Computed values

otherwise H-passivated Si(001)-2×1 surface, reaction Si3H8(g) → Si2H5* + SiH3* (dissociative adsorption) at neighbouring atoms of two dimers in one row (bare Ge and bare Ge), A = 2.36 nm² per surface cell | r2SCAN+rVV10 | newly formed Si-Ge bond length in the product (shorter of two) 2.37 Å | length of the longer of the two newly formed Si–Ge bonds in the product 2.40 Å